Calculated properties

Compound  Symmetry  Theory  Volume per atom [Å³/atom]
Pb5Bi4Sn2Te11Se2  No. 2  r²SCAN  35.6